Ni$_{12}$PtGe$_3$ [P4/mmm] was studied in r2SCAN meta-GGA, where its DOS at E$_F$ with SOC equals 1.02 per eV per atom.
Within r2SCAN meta-GGA, ErCu4Au [F-43m, #216] is found to have a DOS at E$_F$ with SOC of 0.54 per eV per atom.